Computed values

Within r2SCAN+U, MnCuNa2O4 (P2/m, No. 10) is found to have a NN Cu–O separation of 1.85 Å, a NN Mn–O separation of 1.91 Å and a NN Na–O separation of 2.32 Å. Within r2SCAN, UTlKO4 (I4mm, No. 107) is found to have a 3p-projected electron count per K site in the occupied bands of 6.0, a barycentre of the filled part of the K 3p band referenced to the valence band edge Ev of -12.49 eV, a 6s-projected electron count per Tl site in the occupied bands of 1.8, a barycentre of the filled part of the Tl 6s band referenced to the valence band edge Ev of -3.32 eV, a 6p-projected electron count per Tl site in the occupied bands of 0.5 and a barycentre of the filled part of the Tl 6p band referenced to the valence band edge Ev of -2.66 eV. Within r2SCAN shifted to the HSE06 gap, CoLi7N4 (P42/nmc, No. 137) is found to have a theoretical absorption edge offset above Eg of 0.25 eV, an E_onset (direct absorption, α = 10/μm) of 2.06 eV, an α_dir(589 nm) of 17 per μm and a limiting efficiency of a 0.5-micrometre-thick solar cell based on the direct absorption spectrum of 19.5 %. Zn2RhZr (Pmmn, No. 59) was studied in r2SCAN, where its formation energy from the elements equals -0.6 eV/atom. AlGa2Cu5 (I4/mmm, No. 139) was studied in r2SCAN, where its 3p-projected electron count per Al site in the occupied bands equals 2.8 and its occupied Al 3p band center relative to the Fermi level equals -4.08 eV. IrMnLiO6 (C2, No. 5) was studied in r2SCAN, where its spin-orbit-corrected cohesive energy E_coh equals 4.42 eV/atom. Within r2SCAN, Ni2AsTe (P-6m2, No. 187) is found to have a 11 component of the elastic stiffness tensor in Voigt notation of 195 GPa, a 12 component of the elastic stiffness tensor in Voigt notation of 105 GPa, a 13 component of the elastic stiffness tensor in Voigt notation of 86.0 GPa, a 33 component of the elastic stiffness tensor in Voigt notation of 173 GPa and a 44 component of the elastic stiffness tensor in Voigt notation of 30.8 GPa. Within r2SCAN, La2Au4Ga3Ge (P-4m2) is found to have a wavelength of the dip in R(λ) of 400 nm and a R at the reflectance dip of 41 %. Within r2SCAN, CaScNi2Al4 (Amm2) is found to have a DOS at the Fermi level of 0.49 per eV per atom. C4H2N2O4 (P212121, No. 19) was studied in r2SCAN+rVV10, where its mean net atomic charge of C from Bader analysis equals 1.57 e, its mean net atomic charge of H from Bader analysis equals 0.52 e, its mean net atomic charge of O from Bader analysis equals -1.17 e and its mean net atomic charge of N from Bader analysis equals -1.30 e. PaCe2Rb3S6 (C2/m, No. 12) was studied in r2SCAN+rVV10, where its DOS at the Fermi level equals 0.57 per eV per atom. Within r2SCAN+rVV10, SnSr4Se5 (I4, No. 79) is found to have a hole effective mass in the ab plane of 8.3 m_e and a c-axis hole effective mass of 0.20 m_e. Within r2SCAN, PaRb2Si3O9 (P63/m, No. 176) is found to have a 3p-projected electron count per Si site in the occupied bands of 0.9, a barycentre of the filled part of the Si 3p band referenced to the valence band edge Ev of -8.10 eV, a 2p-projected electron count per O site in the occupied bands of 5.0 and a barycentre of the filled part of the O 2p band referenced to the valence band edge Ev of -6.34 eV. Sr5Ca3Co6Fe2O24 (P1) was studied in r2SCAN+U, where its DOS at the Fermi level equals 0.10 per eV per atom. Within r2SCAN, CuPt2Sc (P4/mmm, No. 123) is found to have an unscreened Drude plasma frequency ħω_p of 3.36 eV, a lowest principal unscreened plasma frequency of 3.16 eV, an energy of the lowest-lying plasmon of 12.94 eV, a plasmonic FOM (−Re ε/Im ε) at 633 nm of 0.03, an αs (opaque sample) of 41 % and a luminous transmittance of a 10 nm thick film of 13 %. MgHf4N5 (I4/m) was studied in r2SCAN, where its 5d-projected electron count per Hf site in the occupied bands equals 2.3, its occupied Hf 5d band center relative to the Fermi level equals -4.79 eV, its 2p-projected electron count per N site in the occupied bands equals 4.3 and its occupied N 2p band center relative to the Fermi level equals -5.39 eV. Within r2SCAN, SrSiH (R-3m, No. 166) is found to have a DOS at the Fermi level of 0.17 per eV per atom. UPdCl6 (C2/m, No. 12) was studied in r2SCAN+rVV10, where its 4d-projected electron count per Pd site in the occupied bands equals 8.9, its barycentre of the filled part of the Pd 4d band referenced to the valence band edge Ev equals -1.56 eV, its 6d-projected electron count per U site in the occupied bands equals 2.4, its 5f-projected electron count per U site in the occupied bands equals 2.8, its barycentre of the filled part of the U 5f band referenced to the valence band edge Ev equals -1.60 eV and its 3p-projected electron count per Cl site in the occupied bands equals 5.2. Rh2ZnIn (P4/mmm) was studied in r2SCAN, where its zz component of the In electric-field-gradient tensor in its principal axis system equals 0.98 ×10²¹ V/m², its electric field gradient asymmetry η at the indium nucleus equals 0.00, its magnitude of the In quadrupole coupling constant equals 18.2 MHz and its highest nuclear quadrupole resonance frequency of indium equals 3.04 MHz. Co9MnWV (R3m, No. 160) was studied in r2SCAN, where its mean Bader basin volume V_Bader of V equals 9.4 Å^3, its mean Bader basin volume V_Bader of W equals 13.7 Å^3, its mean Bader basin volume V_Bader of Mn equals 10.2 Å^3 and its mean Bader basin volume V_Bader of Co equals 11.5 Å^3. YCrSnO6 (Cc) was studied in r2SCAN+U, where its zz component of the Y electric-field-gradient tensor in its principal axis system equals -2.34 ×10²¹ V/m², its electric field gradient asymmetry η at the yttrium nucleus equals 0.91, its zz component of the Cr electric-field-gradient tensor in its principal axis system equals 6.50 ×10²¹ V/m², its electric field gradient asymmetry η at the chromium nucleus equals 0.23, its magnitude of the Cr quadrupole coupling constant equals 23.6 MHz and its highest nuclear quadrupole resonance frequency of chromium equals 11.9 MHz. Within r2SCAN, Al2SrS4 (Fddd, No. 70) is found to have a ratio of bulk to shear moduli (K/G) of 1.69, a longitudinal acoustic velocity of 5.36 km/s, a transverse elastic wave velocity vt of 3.08 km/s, a mean sound speed of 3.43 km/s, a Debye temperature θD of 356 K and a glass limit of κ_lat of 0.78 W/(m·K). Within r2SCAN, Au2RuLa3 (Cmmm, No. 65) is found to have a N(EF) with SOC of 0.64 per eV per atom. Within r2SCAN, Sn3Ca7O2 (Cmmm, No. 65) is found to have a DOS at the Fermi level of 0.34 per eV per atom. Sr2CaSn6 (C2/m) was studied in r2SCAN, where its magnitude of the Ca quadrupole coupling constant equals 0.680 MHz and its highest nuclear quadrupole resonance frequency of calcium equals 0.135 MHz. YNi4Cu8 (I4/mmm) was studied in r2SCAN, where its reflectance at a wavelength of 450 nm equals 58 %, its reflectance at a wavelength of 550 nm equals 59 %, its reflectance at a wavelength of 633 nm equals 58 % and its reflectance at a wavelength of 650 nm equals 59 %. WKSbO6 (Ima2, No. 46) was studied in r2SCAN, where its energy spacing of the two uppermost valence bands equals 0.02 eV. Ga2Fe2LaB (P4/mmm, No. 123) was studied in r2SCAN, where its resistivity × MFP, worst axis equals 68.2 ×10⁻¹⁶ Ω m². Within r2SCAN, Hf3Ti3GeSi2 (P-62m) (remark: metallic, and in good metals electrons carry most of the heat) is found to have a ratio of bulk to shear moduli (K/G) of 1.57, a longitudinal acoustic velocity of 5.66 km/s, a transverse elastic wave velocity vt of 3.32 km/s, a mean sound speed of 3.68 km/s, a Debye temperature θD of 424 K and a glass limit of κ_lat of 1.0 W/(m·K). Within r2SCAN+rVV10, Cm2GeCl2 (P-3m1, No. 164) is found to have an occupation number n_6d per Cm atom of 1.8, an occupation number n_5f per Cm atom of 7.1, a centre of the filled Cm 5f band with respect to the valence band maximum of -3.40 eV, a 4s-projected electron count per Ge site in the occupied bands of 1.3, a barycentre of the filled part of the Ge 4s band referenced to the valence band edge Ev of -7.58 eV and a 4p-projected electron count per Ge site in the occupied bands of 3.1. RbTa3O6(SeO3)2 (P-3m1) was studied in r2SCAN, where its hull distance equals 0.0 meV/atom, its atomisation energy per atom equals 5.85 eV/atom, its ρ_calc equals 5.93 g/cm³ and its spin-orbit-corrected formation energy per atom equals -2.309 eV/atom. Within r2SCAN, ZnPt4La2Ge3 (P-4m2, No. 115) is found to have a 5d-projected electron count per La site in the occupied bands of 2.2, an occupied La 5d band center relative to the Fermi level of -2.81 eV, a 4f-projected electron count per La site in the occupied bands of 0.2, an occupied La 4f band center relative to the Fermi level of -2.20 eV, a 5d-projected electron count per Pt site in the occupied bands of 9.0 and an occupied Pt 5d band center relative to the Fermi level of -3.74 eV.